Relaxed structures from a DFT study of Sc on Hf's site next to interstitial H in HfO2 (Pca21)

They can include metastable forms and reference structures, such as a clean host or a free molecule. Learned potentials proposed many of the starting structures, and made any amorphous part.

A periodic cell (HHf47O96Sc), relaxed in HSE06:
145
Lattice="-5.245 -10.0681 5.0615 -5.245 5.0341 -10.1229 5.245 -5.0341 -10.1229" pbc="T T T"
Hf -0.175 -1.198 -17.689
O -1.406 -4.845 -16.435
O -1.412 0.191 -16.444
O -0.706 -2.166 -15.877
Hf -2.452 -6.21 -15.173
Hf 0.169 -3.859 -15.169
Hf -2.461 -1.168 -15.17
O -3.838 -5.225 -13.914
O -1.217 -4.849 -13.911
O -3.848 -0.171 -13.919
O -1.219 0.189 -13.917
O -4.541 -7.903 -13.376
O -1.919 -7.21 -13.363
O -4.539 -2.862 -13.364
O 0.7 -2.864 -13.358
O -1.924 -2.167 -13.36
Hf -2.797 -8.906 -12.654
Hf -0.176 -1.164 -12.653
Hf -5.413 -6.206 -12.649
Hf -0.173 -6.212 -12.646
Hf -2.796 -3.857 -12.64
Hf 2.444 -3.848 -12.64
Hf -2.813 1.185 -12.617
O -4.029 -10.259 -11.387
O -1.407 -9.876 -11.389
O -4.033 -5.23 -11.385
O 1.196 -5.214 -11.372
O -1.412 -4.85 -11.383
O 3.824 -4.883 -11.4
O -3.977 -0.249 -11.394
O -1.387 0.203 -11.386
O -3.326 -7.901 -10.844
O -5.952 -7.208 -10.843
O -0.691 -7.204 -10.834
O -3.314 -2.89 -10.813
O 1.921 -2.87 -10.825
O -5.942 -2.173 -10.832
O -0.704 -2.164 -10.843
O -3.333 2.177 -10.829
H -5.111 3.355 -10.404
Hf -2.454 -11.239 -10.118
Hf -5.078 -8.897 -10.116
Hf 0.177 -8.892 -10.116
Hf -2.454 -6.213 -10.118
Hf 2.73 -6.172 -10.088
Hf -5.073 -3.86 -10.112
Hf 0.151 -3.844 -10.11
Hf -2.451 -1.172 -10.124
Sc -5.025 1.02 -10.059
O -3.839 -10.256 -8.857
O -1.212 -9.874 -8.862
O -3.839 -5.233 -8.855
O -6.466 -4.851 -8.858
O -1.217 -4.851 -8.854
O 4.03 -4.857 -8.866
O -1.218 0.185 -8.86
O 1.397 -5.209 -8.846
O -3.833 -0.231 -8.829
O -6.479 0.159 -8.836
O -1.923 -12.229 -8.301
O -4.539 -7.9 -8.309
O 0.713 -7.89 -8.319
O -7.163 -7.205 -8.307
O -1.917 -7.208 -8.307
O 3.311 -7.192 -8.294
O -4.55 -2.88 -8.292
O 0.703 -2.859 -8.301
O -7.165 -2.19 -8.305
O -1.911 -2.181 -8.302
O -4.538 2.167 -8.268
Hf -0.168 -11.239 -7.593
Hf -2.792 -8.895 -7.586
Hf 2.465 -8.9 -7.591
Hf -5.415 -6.211 -7.589
Hf -0.177 -6.213 -7.58
Hf -8.038 -3.857 -7.583
Hf -2.797 -3.861 -7.588
Hf 2.454 -3.849 -7.577
Hf -5.421 -1.179 -7.581
Hf -0.177 -1.168 -7.583
Hf -2.814 1.181 -7.592
O -4.021 -10.264 -6.326
O 1.219 -10.262 -6.324
O -1.4 -9.879 -6.328
O -9.314 -5.249 -6.325
O -4.032 -5.223 -6.323
O 1.213 -5.222 -6.325
O -6.66 -4.852 -6.326
O -1.408 -4.844 -6.325
O -4.033 -0.193 -6.309
O -1.411 0.193 -6.334
O -0.71 -12.244 -5.787
O -3.322 -7.903 -5.778
O 1.92 -7.899 -5.774
O -5.933 -7.204 -5.774
O -0.703 -7.206 -5.78
O -8.574 -2.876 -5.775
O -3.324 -2.865 -5.77
O 1.915 -2.858 -5.784
O -5.955 -2.175 -5.768
O -0.705 -2.154 -5.757
O -3.321 2.166 -5.759
Hf 0.164 -13.915 -5.053
Hf -2.451 -11.238 -5.059
Hf -5.07 -8.902 -5.055
Hf 0.178 -8.891 -5.053
Hf -7.671 -6.233 -5.052
Hf -2.451 -6.212 -5.056
Hf -5.073 -3.86 -5.053
Hf 0.169 -3.858 -5.059
Hf -2.465 -1.165 -5.064
O -3.835 -10.256 -3.796
O -1.212 -9.883 -3.798
O -9.089 -5.243 -3.807
O -3.837 -5.229 -3.794
O -6.456 -4.844 -3.792
O -1.219 -4.837 -3.801
O -3.837 -0.189 -3.78
O -1.225 0.217 -3.823
O -1.912 -12.242 -3.252
O -1.911 -7.205 -3.253
O 0.702 -2.844 -3.258
O -4.538 -7.899 -3.242
O -7.148 -7.206 -3.243
O -4.533 -2.864 -3.243
O -1.906 -2.156 -3.219
Hf -0.166 -1.125 -2.63
Hf -2.788 -8.889 -2.528
Hf -5.408 -6.203 -2.526
Hf -0.165 -6.194 -2.516
Hf -2.781 -3.87 -2.53
O -4.027 -10.25 -1.267
O -1.405 -9.882 -1.266
O -4.027 -5.205 -1.265
O -1.407 -4.86 -1.279
O -3.324 -7.886 -0.723
O -5.946 -7.188 -0.714
O -3.274 -2.853 -0.712
O -0.626 -2.148 -0.649
Hf -2.443 -11.246 0.003
Hf -5.069 -8.871 -0.021
Hf -2.437 -6.192 0.005
O -3.847 -10.252 1.256
O -3.843 -5.225 1.265
O -4.547 -7.904 1.814

A periodic cell (HHf47O96Sc, charge -2), relaxed in HSE06:
145
Lattice="-5.245 -10.0681 5.0615 -5.245 5.0341 -10.1229 5.245 -5.0341 -10.1229" pbc="T T T"
Hf -0.181 -1.156 -17.796
O -1.412 -4.856 -16.442
O -1.408 0.194 -16.437
O -3.318 -2.876 -15.869
O -0.692 -2.165 -15.889
Hf -2.446 -6.223 -15.176
Hf 0.172 -3.844 -15.189
Hf -2.433 -1.174 -15.188
O -3.828 -5.225 -13.911
O -1.208 -4.839 -13.918
O -3.82 -0.187 -13.928
O -1.208 0.184 -13.91
O -4.535 -7.881 -13.359
O -1.906 -7.2 -13.371
O -4.537 -2.873 -13.354
O 0.712 -2.866 -13.361
O -1.912 -2.171 -13.363
Hf -2.778 -8.875 -12.629
Hf -5.419 -6.212 -12.644
Hf -0.151 -6.194 -12.649
Hf -2.792 -3.859 -12.65
Hf 2.452 -3.879 -12.647
Hf -0.172 -1.179 -12.641
Hf -2.819 1.175 -12.635
O -4.026 -10.264 -11.401
O -1.413 -9.874 -11.373
O -4.024 -5.231 -11.379
O 1.221 -5.201 -11.418
O 3.877 -4.89 -11.383
O -1.406 -4.844 -11.386
O -4.016 -0.195 -11.398
O -1.403 0.202 -11.389
O -3.37 2.214 -10.858
O -3.33 -7.899 -10.823
O -5.938 -7.205 -10.825
O -0.723 -7.2 -10.843
O -3.32 -2.873 -10.833
O 1.93 -2.863 -10.841
O -5.95 -2.216 -10.816
O -0.701 -2.169 -10.84
Hf -2.456 -11.248 -10.118
Hf -5.082 -8.917 -10.127
Hf 0.147 -8.885 -10.093
Hf -2.453 -6.204 -10.116
Hf -5.072 -3.87 -10.108
Hf 0.184 -3.88 -10.133
Hf -2.475 -1.156 -10.13
Sc -5.072 1.204 -10.089
Hf 2.959 -6.251 -10.042
H -5.592 3.694 -9.619
O -3.84 -10.26 -8.858
O 1.39 -5.251 -8.878
O -1.22 -4.84 -8.859
O -3.843 -0.21 -8.854
O -6.503 0.199 -8.852
O -1.219 0.197 -8.875
O -1.235 -9.888 -8.838
O -3.834 -5.233 -8.837
O -6.454 -4.852 -8.845
O 3.927 -4.63 -8.791
O -1.92 -12.242 -8.293
O -4.541 -7.903 -8.298
O -7.153 -7.205 -8.301
O -1.917 -7.209 -8.317
O -4.546 -2.866 -8.311
O 0.703 -2.855 -8.341
O -7.163 -2.185 -8.285
O -1.925 -2.164 -8.317
O 0.671 -7.934 -8.249
O 3.268 -7.175 -8.206
O -4.527 2.142 -8.211
Hf -0.18 -11.255 -7.575
Hf -2.797 -8.891 -7.582
Hf 2.438 -8.924 -7.575
Hf -5.414 -6.21 -7.574
Hf -0.167 -6.209 -7.594
Hf -8.042 -3.875 -7.577
Hf -2.798 -3.849 -7.588
Hf 2.423 -3.846 -7.591
Hf -5.42 -1.152 -7.614
Hf -0.173 -1.168 -7.614
Hf -2.811 1.19 -7.608
O -1.389 0.209 -6.35
O -4.027 -10.251 -6.326
O 1.212 -10.265 -6.31
O -1.41 -9.886 -6.313
O -9.289 -5.255 -6.345
O -4.036 -5.215 -6.298
O 1.211 -5.219 -6.335
O -6.658 -4.848 -6.312
O -1.416 -4.845 -6.323
O -4.04 -0.178 -6.34
O -0.704 -12.26 -5.758
O -3.324 -7.878 -5.779
O -5.954 -7.204 -5.773
O -0.698 -7.197 -5.773
O -8.583 -2.876 -5.775
O 1.92 -2.856 -5.781
O -3.337 -2.841 -5.818
O -5.94 -2.17 -5.761
O -0.7 -2.173 -5.842
O -3.294 2.147 -5.739
Hf -5.068 -8.885 -5.06
Hf -7.698 -6.215 -5.054
Hf 0.168 -3.858 -5.068
Hf -2.458 -1.149 -5.123
Hf 0.168 -13.976 -5.047
Hf -2.444 -11.25 -5.043
Hf 0.173 -8.878 -5.047
Hf -2.447 -6.185 -5.018
Hf -5.036 -3.841 -5.011
O -3.839 -10.236 -3.808
O -1.204 -9.871 -3.792
O -9.03 -5.16 -3.788
O -6.422 -4.835 -3.777
O -1.161 -4.844 -3.78
O -3.829 -0.184 -3.817
O -1.218 0.2 -3.808
O -3.778 -5.179 -3.748
O -1.918 -2.173 -3.436
O -4.531 -7.877 -3.256
O -1.9 -7.231 -3.263
O 0.748 -2.834 -3.33
O -1.958 -12.163 -3.194
O -7.152 -7.189 -3.245
O -4.503 -2.84 -3.203
Hf -0.199 -1.212 -2.576
Hf -2.784 -8.897 -2.529
Hf -5.378 -6.175 -2.514
Hf -0.165 -6.204 -2.494
Hf -2.674 -3.735 -2.382
O -4.031 -10.258 -1.28
O -1.41 -9.883 -1.254
O -1.475 -5.012 -1.286
O -4.055 -5.184 -1.227
O -0.987 -2.51 -1.16
O -3.336 -7.897 -0.735
O -5.937 -7.189 -0.706
O -3.38 -2.833 -0.609
Hf -2.449 -11.254 0.009
Hf -5.072 -8.892 -0.007
Hf -2.47 -6.221 0.026
O -3.827 -10.241 1.243
O -3.868 -5.246 1.29
O -4.541 -7.9 1.813

A periodic cell (HHf47O96Sc), relaxed in DD-r2SCAN (21.2% exact exchange):
145
Lattice="-5.2256 -10.0338 5.043 -5.2256 5.0169 -10.086 5.2256 -5.0169 -10.086" pbc="T T T"
Hf -0.174 -1.192 -17.626
O -1.393 -4.823 -16.377
O -1.399 0.196 -16.386
O -0.698 -2.151 -15.808
Hf -2.444 -6.188 -15.12
Hf 0.168 -3.848 -15.116
Hf -2.453 -1.163 -15.116
O -3.831 -5.213 -13.866
O -1.22 -4.828 -13.863
O -3.841 -0.177 -13.871
O -1.223 0.194 -13.868
O -4.531 -7.884 -13.317
O -1.919 -7.179 -13.304
O -4.529 -2.861 -13.305
O 0.691 -2.862 -13.299
O -1.923 -2.153 -13.301
Hf -2.786 -8.878 -12.609
Hf -5.392 -6.184 -12.605
Hf -0.172 -6.19 -12.602
Hf -2.785 -3.847 -12.596
Hf 2.436 -3.838 -12.596
Hf -0.175 -1.159 -12.609
Hf -2.802 1.178 -12.573
O -1.395 -9.837 -11.35
O 3.819 -4.861 -11.359
O -3.955 -0.255 -11.357
O -4.007 -10.23 -11.348
O -4.011 -5.218 -11.346
O 1.2 -5.203 -11.334
O -1.399 -4.829 -11.344
O -1.375 0.207 -11.346
O -3.308 -7.882 -10.794
O -5.923 -7.177 -10.793
O -0.683 -7.173 -10.784
O -3.295 -2.888 -10.763
O 1.92 -2.869 -10.776
O -5.915 -2.159 -10.783
O -0.695 -2.15 -10.793
O -3.317 2.162 -10.78
H -5.092 3.344 -10.357
Hf -2.446 -11.199 -10.083
Hf -5.06 -8.869 -10.08
Hf 0.175 -8.865 -10.082
Hf -2.446 -6.19 -10.083
Hf 2.72 -6.151 -10.054
Hf -5.055 -3.849 -10.077
Hf 0.15 -3.834 -10.076
Hf -2.443 -1.167 -10.088
Sc -5.01 1.015 -10.027
O -3.833 -10.227 -8.827
O -1.216 -9.836 -8.832
O -3.833 -5.222 -8.825
O 1.384 -5.198 -8.817
O -6.449 -4.829 -8.828
O -1.22 -4.83 -8.824
O 4.007 -4.835 -8.836
O -3.825 -0.237 -8.8
O -6.463 0.164 -8.806
O -1.221 0.189 -8.83
O -1.922 -12.181 -8.26
O -4.529 -7.881 -8.268
O 0.704 -7.872 -8.278
O -7.144 -7.173 -8.266
O -1.917 -7.177 -8.267
O 3.293 -7.16 -8.254
O -4.539 -2.878 -8.251
O 0.694 -2.858 -8.261
O -7.145 -2.176 -8.264
O -1.909 -2.167 -8.26
O -4.529 2.151 -8.227
Hf -0.167 -11.199 -7.567
Hf -2.781 -8.868 -7.56
Hf 2.456 -8.872 -7.566
Hf -5.394 -6.188 -7.564
Hf -0.175 -6.191 -7.555
Hf -2.786 -3.851 -7.563
Hf -8.008 -3.847 -7.558
Hf 2.445 -3.839 -7.552
Hf -5.4 -1.173 -7.555
Hf -0.175 -1.163 -7.557
Hf -2.803 1.174 -7.567
O -3.999 -10.236 -6.305
O 1.222 -10.233 -6.304
O -1.388 -9.84 -6.307
O -9.27 -5.238 -6.305
O -4.009 -5.212 -6.302
O 1.216 -5.21 -6.305
O -6.627 -4.83 -6.305
O -1.395 -4.822 -6.305
O -4.011 -0.198 -6.289
O -1.398 0.198 -6.312
O -0.701 -12.195 -5.755
O 1.914 -2.856 -5.753
O -3.304 -7.884 -5.746
O 1.919 -7.88 -5.743
O -5.905 -7.173 -5.743
O -0.695 -7.174 -5.749
O -8.536 -2.874 -5.743
O -3.305 -2.863 -5.738
O -5.926 -2.161 -5.736
O -0.695 -2.139 -5.724
O -3.303 2.151 -5.728
Hf 0.162 -13.87 -5.037
Hf -2.443 -11.199 -5.042
Hf -5.053 -8.874 -5.038
Hf 0.176 -8.863 -5.037
Hf -7.644 -6.21 -5.037
Hf -2.443 -6.189 -5.04
Hf -5.055 -3.85 -5.037
Hf 0.168 -3.848 -5.043
Hf -2.457 -1.16 -5.047
O -3.829 -10.228 -3.784
O -1.216 -9.845 -3.786
O -9.065 -5.233 -3.796
O -3.831 -5.217 -3.783
O -6.441 -4.823 -3.781
O -1.222 -4.815 -3.79
O -3.83 -0.194 -3.769
O -1.228 0.22 -3.81
O -1.912 -12.193 -3.229
O -4.528 -7.88 -3.219
O -7.129 -7.175 -3.221
O -1.911 -7.174 -3.231
O -4.523 -2.862 -3.221
O 0.693 -2.842 -3.236
O -1.906 -2.142 -3.197
Hf -0.165 -1.122 -2.619
Hf -2.777 -8.861 -2.52
Hf -5.388 -6.181 -2.518
Hf -0.164 -6.172 -2.509
Hf -2.77 -3.859 -2.522
O -4.004 -10.222 -1.265
O -1.393 -9.843 -1.264
O -4.005 -5.194 -1.262
O -1.395 -4.838 -1.277
O -3.306 -7.868 -0.709
O -5.918 -7.157 -0.7
O -3.258 -2.852 -0.699
O -0.624 -2.137 -0.64
Hf -2.436 -11.206 0
Hf -5.051 -8.844 -0.022
Hf -2.43 -6.17 0.003
O -3.84 -10.223 1.248
O -3.837 -5.214 1.258
O -4.536 -7.885 1.819

A periodic cell (HHf47O96Sc, charge -2), relaxed in DD-r2SCAN (21.2% exact exchange):
145
Lattice="-5.2256 -10.0338 5.043 -5.2256 5.0169 -10.086 5.2256 -5.0169 -10.086" pbc="T T T"
Hf -0.183 -1.153 -17.731
O -1.402 -4.833 -16.386
O -1.398 0.198 -16.383
O -3.303 -2.875 -15.8
O -0.687 -2.149 -15.818
Hf -2.44 -6.2 -15.123
Hf 0.167 -3.834 -15.138
Hf -2.429 -1.168 -15.136
O -3.824 -5.214 -13.863
O -1.214 -4.818 -13.871
O -3.819 -0.194 -13.881
O -1.217 0.189 -13.864
O -4.526 -7.862 -13.301
O -1.906 -7.169 -13.314
O -4.529 -2.873 -13.295
O 0.7 -2.867 -13.301
O -1.916 -2.157 -13.304
Hf -2.768 -8.849 -12.586
Hf -5.4 -6.189 -12.601
Hf -0.151 -6.173 -12.606
Hf 2.442 -3.87 -12.604
Hf -2.783 -3.849 -12.607
Hf -0.174 -1.174 -12.598
Hf -2.811 1.168 -12.592
O -4.006 -10.236 -11.362
O 1.228 -5.198 -11.376
O -3.997 -0.201 -11.361
O -1.393 0.206 -11.351
O -1.403 -9.837 -11.334
O -4.003 -5.22 -11.341
O 3.868 -4.871 -11.346
O -1.394 -4.823 -11.349
O -3.314 -7.882 -10.774
O -5.913 -7.175 -10.776
O -0.716 -7.17 -10.794
O -3.303 -2.873 -10.784
O 1.927 -2.863 -10.792
O -5.925 -2.203 -10.766
O -0.695 -2.156 -10.79
O -3.357 2.2 -10.809
Hf -2.451 -11.209 -10.084
Hf -5.067 -8.889 -10.093
Hf 0.143 -8.86 -10.059
Hf -2.446 -6.183 -10.082
Hf -5.057 -3.86 -10.075
Hf 0.181 -3.871 -10.1
Hf -2.47 -1.152 -10.096
Sc -5.064 1.197 -10.057
Hf 2.941 -6.229 -10.009
H -5.579 3.664 -9.578
O -3.838 -10.232 -8.828
O -1.243 -9.85 -8.81
O -3.831 -5.223 -8.809
O 1.376 -5.24 -8.848
O -6.441 -4.83 -8.816
O -1.225 -4.819 -8.83
O 3.906 -4.614 -8.769
O -3.84 -0.215 -8.827
O -6.491 0.204 -8.821
O -1.226 0.201 -8.847
O -1.922 -12.194 -8.252
O -4.534 -7.885 -8.259
O -7.135 -7.174 -8.261
O -1.919 -7.178 -8.277
O -4.538 -2.865 -8.272
O 0.691 -2.854 -8.303
O -1.927 -2.15 -8.277
O 0.656 -7.916 -8.208
O 3.241 -7.14 -8.163
O -7.146 -2.171 -8.245
O -4.524 2.124 -8.164
Hf -0.181 -11.215 -7.55
Hf -2.789 -8.864 -7.558
Hf -0.169 -6.187 -7.568
Hf -8.014 -3.865 -7.552
Hf -2.79 -3.839 -7.564
Hf 2.413 -3.835 -7.566
Hf -0.174 -1.163 -7.59
Hf -5.401 -1.147 -7.589
Hf -2.803 1.182 -7.584
Hf 2.426 -8.894 -7.55
Hf -5.396 -6.187 -7.549
O -4.008 -10.224 -6.306
O 1.212 -10.236 -6.291
O -1.4 -9.847 -6.293
O -9.251 -5.244 -6.324
O -4.016 -5.204 -6.279
O 1.211 -5.207 -6.315
O -6.628 -4.825 -6.291
O -1.407 -4.825 -6.303
O -4.021 -0.184 -6.322
O -1.379 0.214 -6.332
O 1.916 -2.855 -5.752
O -3.323 -2.839 -5.791
O -0.694 -2.159 -5.815
O -0.698 -12.211 -5.728
O -3.308 -7.86 -5.749
O -5.93 -7.173 -5.743
O -0.693 -7.166 -5.741
O -8.547 -2.873 -5.745
O -5.914 -2.155 -5.73
O -3.278 2.13 -5.708
Hf 0.163 -3.847 -5.052
Hf -2.453 -1.145 -5.111
Hf 0.166 -13.927 -5.031
Hf -2.439 -11.211 -5.028
Hf -5.054 -8.858 -5.045
Hf 0.169 -8.852 -5.031
Hf -7.673 -6.192 -5.038
Hf -2.442 -6.163 -5.002
Hf -5.02 -3.831 -4.996
O -3.835 -10.208 -3.798
O -1.21 -9.834 -3.782
O -9.005 -5.147 -3.777
O -6.408 -4.814 -3.766
O -1.169 -4.82 -3.766
O -3.826 -0.19 -3.807
O -1.224 0.205 -3.8
O -3.776 -5.169 -3.738
O -1.919 -2.159 -3.424
O 0.739 -2.83 -3.314
O -1.959 -12.118 -3.174
O -4.524 -7.859 -3.234
O -7.135 -7.158 -3.223
O -1.902 -7.2 -3.242
O -4.492 -2.84 -3.18
Hf -0.201 -1.204 -2.574
Hf -2.776 -8.869 -2.522
Hf -5.359 -6.153 -2.508
Hf -0.167 -6.183 -2.489
Hf -2.662 -3.723 -2.374
O -4.011 -10.231 -1.278
O -1.4 -9.845 -1.253
O -1.463 -4.991 -1.278
O -4.033 -5.172 -1.226
O -0.991 -2.501 -1.164
O -3.321 -7.879 -0.724
O -5.911 -7.157 -0.694
O -3.366 -2.834 -0.592
Hf -2.444 -11.215 0.005
Hf -5.057 -8.864 -0.011
Hf -2.464 -6.198 0.024
O -3.823 -10.212 1.235
O -3.865 -5.234 1.281
O -4.533 -7.881 1.815

A periodic cell (HHf47O96Sc), relaxed in r2SCAN:
145
Lattice="-5.2462 -10.0603 5.0588 -5.2462 5.0301 -10.1176 5.2462 -5.0301 -10.1176" pbc="T T T"
Hf -0.176 -1.195 -17.683
O -1.403 -4.834 -16.426
O -1.409 0.198 -16.436
O -0.699 -2.157 -15.857
Hf -2.453 -6.204 -15.169
Hf 0.169 -3.859 -15.166
Hf -2.462 -1.166 -15.166
O -3.842 -5.229 -13.907
O -1.22 -4.838 -13.904
O -3.852 -0.179 -13.913
O -1.224 0.197 -13.91
O -4.551 -7.904 -13.358
O -1.928 -7.199 -13.345
O -4.549 -2.868 -13.346
O 0.692 -2.869 -13.34
O -1.933 -2.159 -13.341
Hf -2.798 -8.902 -12.651
Hf -0.176 -1.161 -12.651
Hf -5.414 -6.2 -12.647
Hf -0.174 -6.206 -12.644
Hf -2.797 -3.856 -12.637
Hf 2.445 -3.848 -12.638
Hf -2.814 1.181 -12.616
O -4.027 -10.258 -11.381
O -1.405 -9.861 -11.384
O -4.031 -5.233 -11.379
O 1.2 -5.218 -11.367
O 3.829 -4.872 -11.394
O -1.41 -4.84 -11.378
O -3.973 -0.26 -11.392
O -1.384 0.21 -11.381
O -3.32 -7.902 -10.827
O -5.945 -7.196 -10.826
O -0.684 -7.192 -10.817
O -3.306 -2.895 -10.796
O 1.929 -2.876 -10.809
O -5.936 -2.165 -10.815
O -0.696 -2.156 -10.827
O -3.327 2.166 -10.813
H -5.111 3.353 -10.388
Hf -2.455 -11.229 -10.117
Hf -5.08 -8.892 -10.115
Hf 0.176 -8.888 -10.115
Hf -2.455 -6.207 -10.117
Hf 2.731 -6.167 -10.088
Hf -5.075 -3.859 -10.111
Hf 0.151 -3.844 -10.11
Hf -2.451 -1.17 -10.122
Sc -5.029 1.014 -10.063
O -3.844 -10.256 -8.853
O -1.216 -9.86 -8.858
O -3.843 -5.237 -8.85
O -6.47 -4.84 -8.854
O 4.028 -4.847 -8.861
O -1.222 0.192 -8.856
O 1.394 -5.213 -8.842
O -1.221 -4.841 -8.85
O -3.837 -0.24 -8.826
O -6.485 0.165 -8.831
O -1.932 -12.214 -8.286
O -4.549 -7.901 -8.294
O 0.705 -7.892 -8.303
O -7.173 -7.193 -8.292
O -1.926 -7.197 -8.292
O 3.304 -7.181 -8.279
O -4.559 -2.885 -8.277
O 0.695 -2.864 -8.286
O -7.175 -2.183 -8.289
O -1.919 -2.174 -8.285
O -4.547 2.158 -8.251
Hf -0.168 -11.229 -7.594
Hf -2.793 -8.891 -7.586
Hf 2.465 -8.896 -7.591
Hf -5.416 -6.204 -7.59
Hf -0.177 -6.207 -7.581
Hf -8.04 -3.857 -7.583
Hf -2.798 -3.861 -7.588
Hf 2.454 -3.848 -7.578
Hf -5.422 -1.177 -7.581
Hf -0.177 -1.166 -7.583
Hf -2.815 1.177 -7.593
O -4.019 -10.265 -6.323
O 1.222 -10.262 -6.321
O -1.398 -9.864 -6.325
O -9.312 -5.253 -6.322
O -4.03 -5.227 -6.32
O 1.216 -5.226 -6.322
O -6.658 -4.841 -6.323
O -1.406 -4.833 -6.323
O -4.031 -0.2 -6.307
O -1.408 0.2 -6.331
O -0.702 -12.228 -5.773
O -3.315 -7.904 -5.764
O 1.928 -7.9 -5.759
O -5.926 -7.193 -5.76
O -0.696 -7.194 -5.766
O -8.568 -2.881 -5.76
O -3.317 -2.869 -5.756
O 1.924 -2.863 -5.771
O -5.948 -2.167 -5.753
O -0.697 -2.146 -5.743
O -3.314 2.157 -5.745
Hf 0.164 -13.906 -5.055
Hf -2.452 -11.228 -5.06
Hf -5.072 -8.898 -5.056
Hf 0.178 -8.887 -5.055
Hf -7.674 -6.227 -5.054
Hf -2.452 -6.205 -5.058
Hf -5.074 -3.86 -5.055
Hf 0.169 -3.857 -5.061
Hf -2.465 -1.163 -5.065
O -3.839 -10.256 -3.794
O -1.216 -9.869 -3.796
O -9.095 -5.248 -3.805
O -3.841 -5.232 -3.793
O -6.461 -4.834 -3.791
O -1.222 -4.826 -3.8
O -3.841 -0.196 -3.779
O -1.229 0.224 -3.821
O -1.921 -12.226 -3.239
O -4.547 -7.9 -3.229
O -7.158 -7.195 -3.23
O -1.92 -7.194 -3.241
O -4.542 -2.869 -3.231
O 0.695 -2.849 -3.245
O -1.915 -2.148 -3.207
Hf -0.167 -1.124 -2.63
Hf -2.788 -8.884 -2.531
Hf -5.41 -6.197 -2.528
Hf -0.166 -6.188 -2.52
Hf -2.781 -3.869 -2.533
O -4.025 -10.251 -1.267
O -1.403 -9.867 -1.266
O -4.025 -5.209 -1.264
O -1.404 -4.849 -1.279
O -3.317 -7.888 -0.711
O -5.939 -7.176 -0.702
O -3.269 -2.859 -0.7
O -0.626 -2.146 -0.643
Hf -2.444 -11.235 -0.002
Hf -5.07 -8.867 -0.024
Hf -2.439 -6.186 0.001
O -3.85 -10.251 1.254
O -3.848 -5.229 1.264
O -4.556 -7.905 1.824
